an ordered Au2Se2.5S0.5(001) slab (Pmmn, no. 59) was studied in DFT-r2SCAN, where its work function Φ equals 5.4 eV.
Within DFT-r2SCAN, Nb5Te2 (I4/mmm, no. 139) is found to have a width of the hyperbolic energy window of 0.00 eV, a chroma C* of 3, a lightness L* of 78, a CIELAB a* of 0.00, a color coordinate b* of 3 and a lowest plasma energy ħω_p over all polarisations of 1.72 eV.
Sc4GaS3 (C2/m, no. 12) was studied in DFT-r2SCAN, where its minimum over directions of the r2SCAN phonon-limited resistivity ρ at 300 K equals 30.60 micro-ohm cm, its ratio of the largest to the smallest principal resistivity calculated with r2SCAN equals 1.30, its phonon-limited resistivity at 77 K from the Ziman formula (r2SCAN) equals 3.88 micro-ohm cm, its phonon-limited TCR at 300 K equals 0.387 % per K, its Drude relaxation time at 300 K (r2SCAN) equals 11.2 fs and its plasma energy ħω_p (r2SCAN) equals 3.51 eV.
RbCrUO6 (P21/c, no. 14) was studied in Boltzmann equation in r2SCAN+U (remark: without scattering by spins), where its lattice thermal conductivity anisotropy κ_max/κ_min at 300 K (r2SCAN+U, BTE) equals 2.46, its lattice thermal conductivity along the least conductive direction at 300 K (BTE, r2SCAN+U) equals 0.38 W m⁻¹ K⁻¹ and its r2SCAN+U direction-averaged lattice thermal conductivity κ_L at 300 K equals 0.70 W m⁻¹ K⁻¹.